YScAl2N4 (space group I-4m2) by RPBE (remark: doubtful: it includes the strain energy of another functional's geometry) -> ΔE<sub>f</sub> -1.3 eV atom⁻¹
cubic Cu (copper) (space group Fm-3m), (001) facet, slab thickness = 7.2 Å by PBEsol -> work function Φ 4.6 eV [expt.: work function 4.6 eV (single crystal, (001) face)]
monoclinic Ge<sub>2</sub>Si (space group Cm), P incorporated on the Si sublattice (P<sub>Si</sub>), 1 in every 10 substituted by GFN1-xTB (tight binding) -> calculated maximum gap around the Fermi energy 0.360 eV, calculated occupied-unoccupied gap 0.000 eV
monoclinic MoReS<sub>4</sub> (space group C2/m) by LDA -> density of electronic states g(E) within roughly 0.4 eV on either side of the Fermi level 0.392 states/eV per atom
BP (space group P63/mmc), sheet, 3 layers by HSE06 -> ionization energy 5.5 eV
Na4ZnHg3As4 (space group I-42m) by PET-OMat-S (machine-learned potential) -> cell volume per atom 24 A^3/atom
hexagonal MoN (molybdenum mononitride) (space group P6<sub>3</sub>/mmc), (11-20) facet, slab thickness = 7.2 Å by AM05 -> work function Φ 3.9 eV [expt.: MoN (phase not stated): work function 5.33 eV (capacitor top electrode material)]
orthorhombic cobalt ditelluride(010) surface (space group Pnnm), slab thickness = 15.7 Å by PBEsol (remark: doubtful) -> largest atomic spin magnetic moment 0.000 Bohr magnetons
fluorite-type platinum dialuminide (space group Fm-3m), neutral missing Pt atom (v<sub>Pt</sub>), Al-rich limit, 48-atom supercell by MACE-MPA-0 (machine-learned potential) -> ΔE<sub>f</sub> 0.8 eV
cubic HfTa<sub>3</sub>C<sub>4</sub> (space group Pm-3m) by RPBE -> density of electronic states g(E) within roughly 0.4 eV on either side of the Fermi level 0.319 states/eV per atom
wurtzite zinc telluride(10-10) surface, slab thickness = 11.3 Å by PBE -> CBM depth below vacuum 3.6 eV [expt.: ZnTe (F-43m): electron affinity 3.5 eV (approximate value)]
rhombohedral Cs<sub>2</sub>LiGaCl<sub>6</sub> (space group R-3m) by PBE+D3(BJ) (remark: doubtful: it includes the strain energy of another functional's geometry) -> ΔE<sub>f</sub> -1.8 eV atom⁻¹